Simulation summary

Compound & Symmetry & Case & Functional & Remark & Surface energy [J/m²] \\
\hline
Co5Cu2 & R-3m & (11-20) surface, 6.2 Å film & DFT (LDA) & doubtful: it includes the strain energy of another functional's geometry & 3.12 \\
As1 Bi1 S3(001) slab & Pnma & film thickness 19.5 Å & SCAN+rVV10 & doubtful: it includes the strain energy of another functional's geometry & 0.26 \\
Ba2CaFeO6 & Fm-3m & (110) surface, 11.5 Å film & DFT (LDA) & doubtful: it includes the strain energy of another functional's geometry & 1.33 \\
Cd2Zn2S3Se & R3m & (11-20) surface, 10.0 Å film & DFT (r2SCAN) & - & 0.42 \\
InAl3P4 & Cm & (010) surface, 7.9 Å film & DFT (PBEsol) & - & 0.80 \\
Ir3Se2Te4 & C2/m & (100) surface, 9.7 Å film & N12 & - & 0.74 \\
Ge4 Ir1 Rh1(110) slab & I4$_1$/amd & film thickness 8.3 Å & DFT (LDA) & doubtful: it includes the strain energy of another functional's geometry & 1.37 \\
Al1 Au2 Ca1 Ga1(100) slab & I$\bar{4}$m2 & film thickness 4.1 Å & DFT (PBEsol) & - & 1.12 \\
Al2 Ni1(100) slab & C2/m & film thickness 6.4 Å & DFT (PBEsol) & - & 1.20 \\
Ca4Mg & I4/m & (100) surface, 9.6 Å film & r²SCAN+rVV10 & - & 0.68 \\
Co5 Fe1(101) slab & P4/mmm & film thickness 14.3 Å & EAM (force field) & - & 2.18 \\
Al2 Fe1 Pd1(110) slab & P4/mmm & film thickness 4.1 Å & DFT (PBEsol) & - & 1.91 \\
Nb2 Rh1(101) slab & I4/mcm & film thickness 4.0 Å & PET-MAD-S 1.6 (machine-learned potential) & - & 2.44 \\
La2 Rh3 Zn1(10$\bar{1}$0) slab & P6$_3$/mmc & film thickness 4.8 Å & PET-OMat-S (machine-learned potential) & - & 1.06 \\
Cd2 Se3 Te1 Zn2(11$\bar{2}$0) slab & R3m & film thickness 10.5 Å & hybrid DFT (HSE06) & - & 0.28 \\
Ca1 Ir1 Sr2(010) slab & Pnma & film thickness 14.5 Å & optB88-vdW & doubtful: it includes the strain energy of another functional's geometry & 0.48 \\